With r2SCAN+rVV10, we obtain for orthorhombic CuNiVO4 [Cmcm] a largest atomic moment of 1.60 μB, a magnetisation of 0.00 T and a lead of parallel spins over the best other order of -7 meV per magnetic atom.